First-principles data

rev-vdW-DF2 predicts that an ordered monolayer of the sulfonic acid C18H38O3S (R-SO3H → RSO3* + ½ H2, R = octadecyl) on pristine Ir(111) (5.24 molecules per nm², 1 per cell) (remark: this kind of calculation missed its lab check; such changes were mostly too negative) has a change in work function on coating of -3.49 eV.

r2SCAN+rVV10 on rev-vdW-DF2 geometries predicts that an ordered monolayer of the phosphonic acid C12H27O3P (R-PO(OH)2 → RPO3H* + H*, R = dodecyl, H* on a surface anion) on adsorbate-free GaN(101̄0) (3.04 molecules per nm², 1 per cell) (remark: this kind of calculation missed its lab check; such changes were mostly too negative; protons moved, so the layer isn't quite the equation's product) has a change in work function on coating (the step in the vacuum level, with no band bending) of 0.60 eV.

optB88-vdW on rev-vdW-DF2 geometries predicts that an ordered monolayer of the thiol C8H18S (R-SH → RS* + ½ H2, R = octyl) on pristine Nb(110) (5.21 molecules per nm², 2 per cell) (remark: this kind of calculation missed its lab check; such changes were mostly too negative; noisy by about 0.05 eV) has a change in work function on coating of -2.29 eV.

BEEF-vdW on rev-vdW-DF2 geometries predicts that an ordered monolayer of the carboxylic acid C7HF5O2 (R-COOH → RCOO* + ½ H2, R = pentafluorophenyl) on bare Al(111) (4.15 molecules per nm², 2 per cell) (remark: this kind of calculation missed its lab check; such changes were mostly too negative; a thicker slab binds a little more weakly) has a change in work function on coating of 0.33 eV.

BEEF-vdW on rev-vdW-DF2 geometries predicts that an ordered monolayer of C6H6O (R-OH → RO* + ½ H2, R = phenyl) on bare Rh(111) (3.22 molecules per nm², 1 per cell) (remark: this kind of calculation missed its lab check; such changes were mostly too negative) has a change in work function on coating of -1.03 eV.

optB88-vdW on rev-vdW-DF2 geometries predicts that an ordered monolayer of the alcohol C4H10O (R-OH → RO* + ½ H2, R = butyl) on pristine Pt(111) (3.75 molecules per nm², 1 per cell) (remark: this kind of calculation missed its lab check; such changes were mostly too negative; noisy by about 0.05 eV) has a change in work function on coating of -0.97 eV.

BEEF-vdW on rev-vdW-DF2 geometries predicts that an ordered monolayer of the carboxylic acid C9H18O2 (R-COOH → RCOO* + H*, R = octyl, H* on a surface anion) on adsorbate-free RuO₂(110) (3.4 molecules per nm², 2 per cell) (remark: this kind of calculation missed its lab check; r2SCAN+rVV10's magnetism here may be an artefact; such changes were mostly too negative; without spin, though the layer may be magnetic) has a change in work function on coating of -0.73 eV.

r2SCAN+rVV10 on rev-vdW-DF2 geometries predicts that an ordered monolayer of the sulfonic acid C6H6O3S (R-SO3H → RSO3* + ½ H2, R = phenyl) on pristine Ta(110) (3.72 molecules per nm², 2 per cell) (remark: this kind of calculation missed its lab check; such changes were mostly too negative; a ring has leant over, and binds through its carbons) has a change in work function on coating of -0.20 eV.

r2SCAN+rVV10 on rev-vdW-DF2 geometries predicts that an ordered monolayer of the carboxylic acid C7HF5O2 (R-COOH → RCOO* + H*, R = pentafluorophenyl, H* on a surface anion) on bare α-Al2O3(0001) (2.56 molecules per nm², 1 per cell) (remark: this kind of calculation missed its lab check; such changes were mostly too negative) has a change in work function on coating (the step in the vacuum level, with no band bending) of 0.13 eV.

rev-vdW-DF2 gives an ordered monolayer of the thiol C12H26S (R-SH → RS* + ½ H2, R = dodecyl) on bare Re(0001) (5.08 molecules per nm², 1 per cell) (remark: this kind of calculation missed its lab check; such changes were mostly too negative) a change in work function on coating of -1.79 eV.

optB88-vdW on rev-vdW-DF2 geometries gives an ordered monolayer of C6H6O (R-OH → RO* + ½ H2, R = phenyl) on bare Cu(100) (5.26 molecules per nm², 2 per cell) (remark: this kind of calculation missed its lab check; such changes were mostly too negative; noisy by about 0.05 eV) a change in work function on coating of -0.52 eV.

r2SCAN+rVV10 on rev-vdW-DF2 geometries gives an ordered monolayer of the thiol C6H5F9S (R-SH → RS* + ½ H2, R = 1H,1H,2H,2H-perfluorohexyl) on pristine Ru(0001) (3.17 molecules per nm², 2 per cell) (remark: this kind of calculation missed its lab check; such changes were mostly too negative) a change in work function on coating of -0.14 eV.

rev-vdW-DF2 predicts that an ordered monolayer of the alkyne C14H26 (C-H* + R-C≡CH → C-CH=CHR*, R = dodecyl) on H-terminated diamond(111), with one H on each top C atom (5.21 molecules per nm², 2 per cell) (remark: this kind of calculation missed its lab check; such changes were mostly too negative) has a change in work function on coating (the step in the vacuum level, with no band bending) of -0.42 eV.

rev-vdW-DF2 gives an ordered monolayer of the aminosilane C15H33NSi (O-H* + R-SiMe2(NMe2) → O-SiMe2R* + HNMe2, R = undec-10-enyl) on β-Si3N4(0001) with 6.0 OH and 6.0 NH per nm² (2 molecules per nm², 1 per cell) (remark: this kind of calculation missed its lab check; such changes were mostly too negative) a change in work function on coating (the step in the vacuum level, with no band bending) of -0.99 eV.

r2SCAN+rVV10 on rev-vdW-DF2 geometries predicts that an ordered monolayer of the thiol C10H5F17S (R-SH → RS* + ½ H2, R = 1H,1H,2H,2H-perfluorodecyl) on pristine Ti(0001) (2.69 molecules per nm², 1 per cell) (remark: this kind of calculation missed its lab check; r2SCAN+rVV10's magnetism here may be an artefact; such changes were mostly too negative; without spin, though the layer may be magnetic) has a change in work function on coating of -1.08 eV.

r2SCAN+rVV10 on rev-vdW-DF2 geometries gives an ordered monolayer of the alcohol C10H5F17O (R-OH → RO* + H*, R = 1H,1H,2H,2H-perfluorodecyl, H* on a surface anion) on uncoated rutile-phase GeO₂(110) (3.74 molecules per nm², 2 per cell) (remark: this kind of calculation missed its lab check; sensitive to the slab's thickness; such changes were mostly too negative; protons moved, so the layer isn't quite the equation's product) a change in work function on coating (the step in the vacuum level, with no band bending) of -0.81 eV.